DFT results

Crystal  Case  Method  Remark  Result
free-standing (011) slab of antipolar orthorhombic (Pbca) Hf₀.₅Zr₀.₅O₂ with 8 cation layers  Miller indices referred to a 10.0 × 5.2 × 5.1 Å cell, alternating Hf and Zr planes, 6 H₂O adsorbed per 73 Å² cell on each surface  r2SCAN+rVV10  not checked against measurements; some molecules are loosely bound and turn easily; sensitive to the arrangement of H; the k-mesh can miss a band edge  bulk-based electron affinity of the surface with the higher vacuum level 1.67 eV; electron affinity E_vac − EC (bulk EC, lower of the two faces' vacuum levels) 1.55 eV
bare wurtzite ZnO(10-10)  ordered monolayer of the sulfonic acid C18H38O3S (R-SO3H → RSO3* + H*, R = octadecyl, H* on a surface anion), 2.98 molecules per nm², 1 per cell  BEEF-vdW on rev-vdW-DF2 geometries  not checked against measurements  energy change per molecule on reaction of the gas with the uncoated surface (negative if energy is released) -3.82 eV